We ran r2SCAN meta-GGA on LaCuPF (P4/nmm, #129) and found that its interband ε2 (3 eV) is 15 and its interband ε2 (5 eV) is 5.7.
We ran r2SCAN meta-GGA on U2SbN2 (I4/mmm) and found that its interband ε2 (3 eV) is 12 and its interband ε2 (5 eV) is 6.8.
We ran r2SCAN meta-GGA on SrPtAuSb2 (P21/m, #11) and found that its interband ε2 (0.5 eV) is 53, its interband ε2 (0.75 eV) is 45, its interband ε2 (1 eV) is 34, its interband ε2 (1.25 eV) is 21, its interband ε2 (1.5 eV) is 15 and its interband ε2 (2 eV) is 12.
We ran r2SCAN meta-GGA on MgAu2Al (P63/mmc, #194) and found that its interband ε2 (3 eV) is 7.5 and its interband ε2 (5 eV) is 4.0.